Computed values

nickel aluminum chromium oxide NiAlCrO4 (space group Imma) / r2SCAN+U / volume 9.8 Å3/atom
yttrium tungsten oxide Y2WO6 (space group P212121), (112) facet / band alignment (HSE06, as a correction to r2SCAN) (remark: from the mean of two faces 0.5 eV apart; about 0.4 eV more on a face of like energy) / ΔE_c relative to GaAs (HSE06) 0.96 eV / minimum carrier injection barrier from GaAs at the lowest-energy surface in HSE06 0.96 eV
AlCaLiMg2N4Sr (space group P21/m) / an estimate of Ce³⁺'s light (r2SCAN+U ΔSCF and a learned potential's force constants, scaled to measurement) / estimated Ce³⁺ 5d→4f emission energy 1.59 eV
indium niobium oxide InNb3O6 (space group P-62m), (0001) facet / r2SCAN / IP 5.16 eV
yttrium germanide Y2Ge5 (space group Pmmn), (112) facet / r2SCAN / vacuum work function 3.83 eV
yttrium molybdenum oxide Y2Mo2O7 (space group I41/a) / r2SCAN+U+rVV10 / B_0 199 GPa
BeWO4 (space group Pm-3n) / r2SCAN / volumetric mass density 3.04 g/cc / formation energy ΔE_cp relative to the most competing phases 54 meV per atom / cohesive energy E_c 6.34 eV atom⁻¹
magnesium indium oxide Mg9In2O12 (space group C2/m) / HSEsol / volumetric mass density 4.63 g/cc / formation energy ΔE_cp relative to the most competing phases 52 meV per atom
BeAlVO4 (space group Pnma), (100) surface / the study of adsorption in HSE06+D4 (starting from r2SCAN's structures) / adsorption energy E_ads of NH3 calculated using HSE06 with the D4 dispersion correction -1.41 eV
tungsten oxide WO3 (space group Cc) / r2SCAN / magnetic moment per atom 0.00 μB/atom
Ta-W compound TaW4 (space group R-3m) / r2SCAN / B_0 297 GPa
barium scandium ruthenium germanide BaSc3Ru2Ge (space group I4/mmm) / r2SCAN / enthalpy of formation -0.69 eV atom⁻¹
Al2N4SiZn (space group Pmc21) / r2SCAN / volumetric mass density 4.09 g/cc / formation energy ΔE_cp relative to the most competing phases 7 meV per atom / cohesive energy E_c 5.36 eV atom⁻¹
Sr7ZnMn16F48 (space group P31m) / r2SCAN / volume 15.2 Å3/atom
CsBaSr2Mg7Al9N16 (space group P1) / r2SCAN / shear modulus 87 GPa / modulus of elasticity in tension 212 GPa
tantalum indium selenide Ta16InSe7 (space group P4mm) / r2SCAN+rVV10 / enthalpy of formation -0.45 eV atom⁻¹
molybdenum indium aluminum antimonide MoIn15Al16Sb32 (space group P-42m) / r2SCAN / volumetric mass density 4.98 g/cc / formation energy ΔE_cp relative to the most competing phases 49 meV per atom / cohesive energy E_c 3.03 eV atom⁻¹
Pb8PtO8 (space group P-4m2) / r2SCAN+rVV10 / enthalpy of formation -1.04 eV atom⁻¹
Ag-Al compound Ag5Al (space group P-62m) / r2SCAN / magnetic moment per atom 0.00 μB/atom
magnesium indium antimonide Mg5InSb4 (space group Cm) / r2SCAN / volumetric mass density 4.44 g/cc / cohesive energy E_c 2.51 eV atom⁻¹ / electronic density of states at the Fermi level N(E_F) 0.117 per eV per atom
magnesium zinc beryllium telluride MgZnBeTe3 (space group P61), (11-21) facet / r2SCAN+rVV10 (remark: perhaps lowered by a distortion) / surface energy γ 0.51 J m-2
Ca2OSe (space group Pmmm) / HSEsol / theoretical energy band gap 2.54 eV
vanadium technetium oxide V3TcO6 (space group R3) / r2SCAN+U / volumetric mass density 5.59 g/cc / formation energy ΔE_cp relative to the most competing phases 17 meV per atom
cesium tin fluoride Cs3SnF5 (space group Ibam) / r2SCAN / B_0 13 GPa